First-principles data

r2SCAN gives Rh6CrV [Fm-3m, no. 225] a calculated density of 11.08 g/cm³, an E_compound − E_competing phases of 13 meV/atom and an E_coh per atom of 5.38 eV per atom.

r2SCAN predicts that Hg2Ca [P6/mmm, no. 191] has a calculated density of 9.73 g/cm³, an E_compound − E_competing phases of -40 meV/atom and an electronic DOS g(E_F) of 0.41 per eV per atom.

r2SCAN predicts that CoMo3B3 [Cmcm, no. 63] has a calculated density of 8.84 g/cm³, an E_compound − E_competing phases of -5 meV/atom, an E_coh per atom of 6.23 eV per atom and an electronic DOS g(E_F) of 0.46 per eV per atom.

r2SCAN+rVV10 predicts that HgBrCl [Cmc21] has a calculated density of 5.93 g/cm³, an E_compound − E_competing phases of 6 meV/atom and an E_coh per atom of 1.87 eV per atom. When HgBrCl (phase not stated) is measured, the density is 5.72 g/cm³.

r2SCAN+rVV10 gives LiOH·3H2O [P1, no. 1] a calculated density of 1.60 g/cm³, an E_compound − E_competing phases of 40 meV/atom and an E_coh per atom of 3.64 eV per atom.

r2SCAN predicts that K2Tc2F11 [I4/mmm] has a calculated density of 2.97 g/cm³, an E_compound − E_competing phases of 66 meV/atom, an E_coh per atom of 4.17 eV per atom and an electronic DOS g(E_F) of 0.28 per eV per atom.

PBE predicts that NaYPt [F-43m] has a calculated density of 6.66 g/cm³, an E_compound − E_competing phases of 309 meV/atom, an E_coh per atom of 4.13 eV per atom and an electronic DOS g(E_F) of 0.30 per eV per atom.

r2SCAN gives Ga3K [I-4m2, no. 119] a calculated density of 4.33 g/cm³, an E_compound − E_competing phases of -29 meV/atom and an E_coh per atom of 2.57 eV per atom.

r2SCAN predicts that silver cobalticyanide [C2/m, no. 12] has a calculated density of 3.37 g/cm³, an E_compound − E_competing phases of 385 meV/atom and an E_coh per atom of 5.11 eV per atom.

r2SCAN+rVV10 gives LuTlSe2 [P-3m1, no. 164] a calculated density of 8.04 g/cm³ and an E_coh per atom of 4.60 eV per atom.

r2SCAN predicts that VFeO3 [P63/mmc, no. 194] has a calculated density of 4.93 g/cm³, an E_compound − E_competing phases of 139 meV/atom, an E_coh per atom of 5.62 eV per atom and an electronic DOS g(E_F) of 0.50 per eV per atom.

r2SCAN gives BeO [Fm-3m] a calculated density of 3.50 g/cm³, an E_compound − E_competing phases of 504 meV/atom and an E_coh per atom of 5.79 eV per atom. When BeO (P63mc) is measured, the cohesive energy is 6.12 eV per atom (heats of formation). When BeO (bromellite, P63mc) is measured, the density is 3.02 g/cm³.